With LAK on r2SCAN geometries, we obtain for a Ga atom (bonded to 4 O at 1.83 to 1.86 Å) (the lower in coupling of 2 such) in amorphous InGaZnO4 (defect-free, quenched sample 1) (remark: such values missed their lab check; a learned potential made the glass) a ⁷¹Ga quadrupolar coupling constant C_Q of -10.2 MHz.